| formula | space group | system | theory | remark | result |
|---|---|---|---|---|---|
| a-Al$_2$O$_3$ with an OH site density of 7.2 sites/nm² | - | reaction [C2H3O2]* + MoO2Cl2 → Cl* + [C2H3O2]MoO2Cl* at a full inhibitor layer of acetic acid (bound by AcOH + OH* → C2H3O2* + H2O; 5.4 per nm²), less one molecule per cell,, 1.11 nm² slab cell, gas phase at 10 Pa | transition-state theory on r2SCAN+rVV10 | not checked against measurements; one patch of a glass that a learned potential made; the reference layer relaxed to a lower form; the slab has a lower form; with estimated vibrations | log10 of the prefactor of the reaction from the adsorbed state in s⁻¹ (400 °C) 13.2; log10 of the rate constant of the reaction from the adsorbed state in s⁻¹ (400 °C) 1.7 |
| WF$_6$ adsorbed on the fluorinated m-HfO$_2$($\bar{1}$11) surface with a surface F density of 18.3 nm⁻² | - | adsorbed as the whole molecule, 0.76 per square nanometre | rev-vdW-DF2//r2SCAN+rVV10 | not checked against measurements; the surface is metastable, as it has a lower form; a bond of the surface opens | adsorption energy (negative if bound) -0.27 eV |
| TiSi$_2$ (titanium disilicide) | Cmcm | off-center N on the Si site, Si 4c site with nearest-neighbor Si at 2.51 Å | r2SCAN + defect scattering theory | not checked against measurements; another form has nearly the same energy | residual resistivity in the dilute limit (averaged over directions) 103 μΩ cm per at.%; residual resistivity in the dilute limit (along a) 65.7 μΩ cm per at.%; residual resistivity in the dilute limit (along b) 182 μΩ cm per at.%; residual resistivity in the dilute limit (along c) 60.4 μΩ cm per at.% |
| an isolated pair of neutral Mg and Mn atoms | - | lowest electronic state found, head-on collision, by centre-of-mass energy | scalar-relativistic r2SCAN | not checked against measurements | distance of closest approach (at 1 eV) 2.151 Å; distance of closest approach (at 3 eV) 1.849 Å; distance of closest approach (at 10 eV) 1.456 Å; distance of closest approach (at 30 eV) 1.166 Å; distance of closest approach (at 100 eV) 0.890 Å; distance of closest approach (at 300 eV) 0.637 Å |
| gaseous Ta(tBu)F4⁺ | - | doublet, cation of: (tert-butyl)tetrafluorotantalum | ωB97X-D3(BJ) | - | lowest Hirshfeld spin population on one F atom 0.00; highest Hirshfeld spin population on one F atom 0.04 |
| lone iridium adatom at an A step on Ir(111) whose edge has cobalt in every second site | - | - | transition-state theory on RPBE with PBEsol's prefactor | the same calculation in r2SCAN+rVV10 missed its lab check on barriers; the adatom is metastable, as it's lower once it enters or rearranges the surface; the added element's arrangement is assumed | rate per path of hopping along the step's foot (25 °C) 2e-10 s⁻¹; rate per path of hopping along the step's foot (100 °C) 6.3e-06 s⁻¹; rate per path of hopping along the step's foot (250 °C) 0.85 s⁻¹; rate per path of hopping along the step's foot (400 °C) 590 s⁻¹ |
| Nb(110) with 0.8 Cl per nm² on its terrace | - | etch step *NbO + *Cl → NbOCl(g) (the Nb is an adatom, and takes Cl from the terrace), 1.23 nm² cell | r2SCAN+rVV10 | not checked against measurements | reaction energy (to the adsorbed products, before desorption) 0.30 eV; reaction energy (to the adsorbed product in its lowest form found) 0.03 eV |
| interstitial H in amorphous In-Ga-Zn-O with an In:Ga:Zn atomic ratio of 3:1:1 | - | charge -1 (hydroxyl), O–In bond lengths 2.07 and 2.26 Å, H to next O 1.73 Å | DFT-r2SCAN | a learned potential made the glass; this method's wavenumbers just missed their lab check | harmonic O-H stretch wavenumber 3378 cm-1; O-H bond length 0.983 Å; Bader charge of H 0.60 e |
| a single Cu adatom on Cu(100) with Ag in a quarter of its top layer | - | - | transition-state theory on r2SCAN+rVV10 | not checked against measurements; the added element's arrangement is assumed; the prefactor is assumed, and may be tenfold off | rate per path of exchange with a surface atom (25 °C) 3500 s⁻¹; rate per path of exchange with a surface atom (100 °C) 240000 s⁻¹; rate per path of exchange with a surface atom (250 °C) 3.1e+07 s⁻¹; rate per path of exchange with a surface atom (400 °C) 4.5e+08 s⁻¹ |
| Ni (nickel) | Fm$\bar{3}$m | Au impurity on the (111) surface, Au substituting for an edge Ni atom of the close-packed B-type step (triangular microfacet) on unreconstructed vicinal (332), terrace width 11.3 Å, one Au per 7.3 Å of step | DFT-PBEsol | converged only to about 0.04 eV | change in the work function from the clean surface's 0.05 eV |
| gas-phase reaction AlH2(NH2) → AlH + NH3 | - | - | PBE0-D3(BJ) | not checked against measurements | reaction enthalpy at 298 K 213.7 kJ/mol; reaction entropy at 298 K and 1 bar 129 J/(mol K) |
| a single Sn adatom on monolayer MoS2 | - | unreacted with the surface | r2SCAN+rVV10 | this method missed its lab check | binding energy against the free atom (positive if bound) 1.19 eV |
| hcp Co | P63/mmc | Ag on Co's site | RPBE | - | local moment on the solute 0.1 μB; change in the total moment from the defect -1.8 μB |
| AlCl3 adsorbed on the clean NiSi(010) surface, indexed in the Pnma setting with b shortest | - | adsorbed as the whole molecule, 0.89 per square nanometre | r2SCAN+rVV10 | the thin slab distorts; the surface is metastable, as it has a lower form | deformation energy of the surface 0.20 eV; deformation energy of the adsorbate 1.76 eV; interaction energy of the deformed adsorbate and surface -4.21 eV; nonlocal dispersion term of the adsorption energy -0.42 eV; zero-point energy change on adsorption 0.02 eV; highest harmonic wavenumber of the adsorbate 545 cm-1 |
| α-cristobalite SiO$_2$(101) with a single-silanol density of 4.9 nm⁻² | - | band of the O-H stretch of OH bonded to Hf (the 3rd highest in wavenumber of 3 such; one mode per cell) at the reacting site before the step Hf-O-H* + SiH3(NiPr2) → Hf-O-SiH3* + HNiPr2 (earlier: HfCl4 binds at O-H and loses Cl as HCl, then H2O replaces the grafted group's Cl with OH, releasing HCl (three times)), 1.6 nm² supercell | r2SCAN+rVV10 | - | mean length of the stretching bonds 0.962 Å; Cartesian force constant between the bond's two atoms (along the bond) 49.6 eV/Å² |
| hydrogen-terminated Si(001)-2×1 surface with one arsenic atom just beneath the reaction site | - | reaction H* + H* → H2(g) (recombinative desorption) at the two atoms of one dimer (Si-H and Si-H), surface cell area 2.36 nm² | HSE06-D3(BJ)//r2SCAN+rVV10 | r2SCAN+rVV10 missed its lab check on barriers; its electronic state is in doubt | activation barrier 2.30 eV; reverse barrier (from the adsorbed products) 1.14 eV |
| wurtzite-structure Al$_{0.75}$Sc$_{0.25}$N with 16.7% of its cation sites occupied by Y | - | (0001)-oriented film at -1% biaxial strain, single Al$_{28}$Sc$_{12}$Y$_8$N$_{48}$ special quasirandom structure | HSE06 on r2SCAN+rVV10 geometries | this method missed its lab check | theoretical band gap (counting any defect levels) 4.2 eV |
| amorphous Al$_2$O$_3$ film with TiN(001) top and bottom electrodes | - | mean line of the regular Ti atoms inside the electrode in a stack | r2SCAN ΔSCF | one small model of the interface; the stack has a lower, rebuilt form | core-level Ti 2p3/2 binding energy (from the Fermi level, calibrated to one measured line) 455.18 eV |
| cementite-type Pd$_3$P | - | r2SCAN-optimized geometry with lattice parameters c < a < b | PBEsol + Boltzmann transport with a constant mean free path | the same calculation in r2SCAN missed its lab check | apparent carrier density from the size of the mean Hall coefficient at 295 K 14.5 ×10²² cm⁻³; Hall mobility at 295 K per nm of mean free path 0.253 cm²/(V s) |
| gas-phase dissociative electron attachment e⁻ + Co(allyl)(CO)3 → Co(allyl)(CO)2⁻ + CO | - | - | ωB97M-V//ωB97X-D3(BJ) | not checked against measurements; the double hybrid and the other functionals disagree | thermochemical threshold energy at 0 K 0.07 eV |
| reaction Ru(C2H5)Cp(CO)2* + O* → Ru(CH3CH)Cp(CO)2* + OH* on Ru(10-15) | - | - | harmonic transition-state theory on rev-vdW-DF2 | this method missed its lab check on barriers | log10 of the forward rate constant in s⁻¹ (200 °C, per site at unit coverages) -13.0; log10 of the forward rate constant in s⁻¹ (300 °C, per site at unit coverages) -8.4; log10 of the forward rate constant in s⁻¹ (400 °C, per site at unit coverages) -5.1; log10 of the backward rate constant in s⁻¹ (300 °C, per site at unit coverages) -12.6 |
| process e⁻ + NbCl$_5$(OH$_2$) → NbCl$_5$⁻ + H$_2$O (DEA, gas phase) | - | - | ωB97M-V//ωB97X-D3(BJ) | not checked against measurements | thermochemical threshold energy at 0 K -2.76 eV |
| isolated neutral Sc–Cu atom pair | - | lowest electronic state found, relative to the separated-atom limit | scalar-relativistic r2SCAN | not checked against measurements | interaction energy (0.5 Å apart) 1098.9 eV; interaction energy (0.6 Å apart) 566.4 eV; interaction energy (0.7 Å apart) 313.7 eV; interaction energy (0.8 Å apart) 185.6 eV; interaction energy (0.9 Å apart) 114.4 eV; interaction energy (1 Å apart) 71.22 eV |
| the reaction Pt(CH2CHCH2)(CH2CHCH)* → Pt(CH2CHCH2)* + CH2CHCH* on Si-terminated PtSi(011) (axes b < a < c) | - | - | RPBE//rev-vdW-DF2 | this method puts whole depositions too far uphill | reaction energy (each species adsorbed separately) -0.34 eV |
| amorphous In-Ga-Zn oxide (In:Ga:Zn = 1:3:2) | - | Zn atom (neighbours O at 1.92, 1.95 and 2.33 Å; H at 1.65 Å; nearest metal Zn at 2.90 Å; 1.65 Å from the defect) at an O vacancy holding one H (charge 0; as H on metal; the missing O was bonded to 1 In, 1 Ga and 1 Zn; nearest metals Zn at 1.8 Å, Ga at 1.8 Å, In at 2.5 Å, Ga at 3.1 Å and Zn at 3.2 Å) | LAK on r2SCAN geometries | not checked against measurements; a learned potential made the glass; the isotropic part lacks core polarization; this form is never the stable one in HSE06 | isotropic ⁶⁷Zn hyperfine coupling -17.0 MHz; principal ⁶⁷Zn hyperfine value (smallest in size) -9.6 MHz; principal ⁶⁷Zn hyperfine value (middle in size) -19.5 MHz; principal ⁶⁷Zn hyperfine value (largest in size) -21.8 MHz |
| MgO (magnesium oxide) | Fm$\bar{3}$m | N atom occupying an O lattice site, 1 × 10^20 defects per cm^3, each with charge +1 and 2 unpaired electrons, no phonon scattering by free carriers | HSE06 (partly with r2SCAN force constants) + T-matrix and Boltzmann transport | the same calculation in r2SCAN missed its lab check on dopants that give free carriers; the defect's scattering is probably a little low; leaves out scattering by the defect's spin or reorientation | lattice thermal conductivity at 300 K (with only the defect's force-constant change) 41.7 W/(m K) |
| amorphous indium-zinc oxide (1:3 In:Zn) | - | O atom (bonded to 3 In and 1 Zn; 3.85 Å from the defect) at interstitial H (charge -1; as a hydroxyl; nearest metals Zn at 2.2 Å, Zn at 2.4 Å, Zn at 2.4 Å, Zn at 2.4 Å and Zn at 2.4 Å) | DFT-r2SCAN | such values missed their lab check; a learned potential made the glass; it may ionize in a larger cell; metals trap two of the electrons, and in HSE06 such forms are almost never as stable as charge +1 | quadrupole coupling C_Q of ¹⁷O 2.18 MHz; field-gradient asymmetry η 0.61 |
| cubic diamond (carbon) | - | substitutional Sc dopant, most stable geometry for each charge state | DFT-HSE06 | the spin is unsure | relaxation volume (charge +1, Fermi level at the valence band top) 12.6 Å³; relaxation volume (charge +1, Fermi level at the conduction band bottom) 13.5 Å³; slope of the formation energy with tensile biaxial strain in the (001) plane (charge +1, Fermi level at the valence band top, minimum over orientations) -700 meV/%; slope of the formation energy with tensile biaxial strain in the (001) plane (charge +1, Fermi level at the valence band top, maximum over orientations) -628 meV/%; slope of the formation energy with tensile strain under uniaxial stress along [110] (charge +1, Fermi level at the valence band top, minimum over orientations) -484 meV/%; slope of the formation energy with tensile strain under uniaxial stress along [110] (charge +1, Fermi level at the valence band top, maximum over orientations) -209 meV/% |
| the bcc Mo(110) / 4 atomic planes of bcc Ta(110) / CsCl-type NiAl(110) junction | - | listed from the bottom up, matched at 6:6:4 surface cells, strained by up to 2.4%, each crystal's close-packed rows turned from the last one's by 0° then 16° | DFT-PBEsol | the same calculation in r2SCAN missed its lab check; an idealized interface; a layer is distorted or partly rebuilt | work of adhesion (between the lower Mo and the Ta) 6.08 J/m²; work of adhesion (between the Ta and the upper NiAl) 3.74 J/m² |
| [Ni(HO$_2$)$_3$(H$_2$O)$_3$]⁻ anion in water | - | octahedral, triplet, ligand bound by 3 O, protonated at O ×3; ligand, in any protonation state: peroxide | B3LYP-D4/C-PCM with no outer waters | - | O-H bond length of the most positive H 0.971 Å; zero-point energy 325.5 kJ/mol; coordination number of Ni 6 |
| AlSb | F-43m | Si on Al's site, charge +1 | DFT-HSE06 | - | distance from Si to Sb (the 4 nearest Sb) 2.61 Å; stretching force constant between Si and Sb (the 4 nearest Sb) 5.6 eV/Å² |
| an isolated pair of neutral Ge and Hf atoms | - | lowest electronic state found | scalar-relativistic r2SCAN | - | energy of the next electron configuration found above the lowest (1.8 Å apart) 0.21 eV; energy of the next electron configuration found above the lowest (2 Å apart) 0.38 eV; energy of the next electron configuration found above the lowest (2.2 Å apart) 0.09 eV |